{"formula": "Ga2ZnSc3", "sg": "P4/mmm", "xc": "r²SCAN", "average DOS within approximately ±0.2 eV of the Fermi level [states/eV per atom]": 0.489}
{"formula": "AlLa2Y", "sg": "P4mm", "xc": "HSE06", "average DOS within approximately ±0.2 eV of the Fermi level [states/eV per atom]": 0.815, "average vF [10⁵ m/s]": 3.348}
{"formula": "AlTaZrC", "sg": "P-3m1", "xc": "HSE06", "average DOS within approximately ±0.2 eV of the Fermi level [states/eV per atom]": 0.261}
{"formula": "Sc2BaO2", "sg": "I4/mmm", "xc": "r2SCAN-L", "average DOS within approximately ±0.2 eV of the Fermi level [states/eV per atom]": 0.432}